Computed values

compound, symmetry, functional, result
Nd(NH2SO3)3·2H2O, "P-1, no. 2", r²SCAN+rVV10, volume per atom 10.0 Å^3/atom
tin niobium chloride (Sn2NbCl8), "C2/m, no. 12", HSE06, theoretical Eg (direct) 1.56 eV
Mg5In6Bi intermetallic, "Immm, no. 71", r²SCAN, 5s orbital population per In atom (occupied states) 1.4; band center ε_5s − EF of occupied In states -5.22 eV; 5p orbital population per In atom (occupied states) 2.5; band center ε_5p − EF of occupied In states -3.09 eV; 6s orbital population per Bi atom (occupied states) 1.9; band center ε_6s − EF of occupied Bi states -10.85 eV
C19H8AuCl10Tl, "P-1, no. 2", r²SCAN+rVV10, average net Bader charge per Tl atom 0.72 e; average net Bader charge per Au atom 0.16 e; average net Bader charge per C atom 0.04 e; average net Bader charge per H atom 0.05 e; average net Bader charge per Cl atom -0.21 e
nickel aluminum antimonide (Ni15AlSb4), "P4/mmm, no. 123", r²SCAN, volume per atom 12.2 Å^3/atom
calcium lanthanum telluride (Ca6LaTe8), "Fm-3m, no. 225", r²SCAN+rVV10, dNN(Ca–Te) 3.17 Å; dNN(La–Te) 3.21 Å
silver bromide (AgBr2), "C2/m, no. 12", r²SCAN+rVV10, imaginary part of the interband dielectric function at 0.5 eV 0.01; imaginary part of the interband dielectric function at 0.75 eV 0.50; imaginary part of the interband dielectric function at 1 eV 2.3; imaginary part of the interband dielectric function at 1.25 eV 5.3; imaginary part of the interband dielectric function at 1.5 eV 8.1; imaginary part of the interband dielectric function at 2 eV 3.8
LaCeCu2Bi2Sb2, P4mm, r²SCAN+rVV10, 5s orbital population per Sb atom (occupied states) 1.6; band center ε_5s − EF of occupied Sb states -9.79 eV; 5p orbital population per Sb atom (occupied states) 3.8; band center ε_5p − EF of occupied Sb states -3.06 eV